Calculated properties

Nb2LiO5 [Cmcm, orthorhombic]; r2SCAN; modulus of elasticity in shear 50 GPa; E 134 GPa
BeMgTe2 [I-42d, tetragonal]; r²SCANh; net magnetic moment μ 0.00 Bohr magnetons per atom